amorphous SiO2 terminated with free OH groups at 1.4 per nm², etch step (*O)2Si(OH)2 + H2O(g) + H2O(g) → (*O)Si(OH)3 + *OH + H2O(g) (H2O breaking the Si-O back bond, with a second H2O as the proton's relay; once the site has reacted with 1 H2O), four-coordinate Si site, Si-O = 1.61/1.62/1.63/1.63 Å in the initial state, 1.63 Å bond dissociates, 1.45 nm² periodic cell by transition-state theory on HSE06-D3(BJ)//r2SCAN+rVV10 (remark: r2SCAN+rVV10 missed its lab check on barriers; one patch of a glass that a learned potential made; one site of one small amorphous model; the barrier may be largely the molecule's release from another site; the products lie above the transition state; the surface is metastable, as it has a lower form) => log10 of the rate constant in s⁻¹ for reaction from the adsorbed state at 25 °C -4.3, log10 of the rate constant in s⁻¹ for reaction from the adsorbed state at 250 °C 3.3, log10 of the rate constant in s⁻¹ for reaction from the adsorbed state at 600 °C 7.5